First-principles data

## PdYSrSe$_{3}$ (space group No. 63)
r²SCAN results
nearest neighbours (Pd–Se): 2.51 Å
nearest neighbours (Y–Se): 2.89 Å
nearest neighbours (Sr–Se): 3.13 Å

## Ca2GeB2O7 (space group P-421m)
HSE06 results
calculated least direct gap: 6.58 eV
calculated band gap with spin-orbit coupling: 6.45 eV

## AuRh$_{3}$Ba$_{8}$ (space group No. 166)
r2SCAN+rVV10 results
elastic constant (C11): 32.0 GPa
elastic constant (C12): 12.6 GPa
elastic constant (C13): 9.0 GPa
elastic constant (C33): 11.3 GPa
elastic constant (C44): 5.1 GPa
elastic constant (C14): 1.5 GPa

## La4PdGe2 (space group I-42d)
r²SCAN results
mean Bader charge (La): 1.34 e
mean Bader charge (Pd): -1.67 e
mean Bader charge (Ge): -1.85 e